Simulation summary

According to DFT (PBEsol), a (100)-oriented Ta2VSi2 surface [P4/mbm] (12.9-Å-thick slab) has a specific surface energy of 2.8 J/m².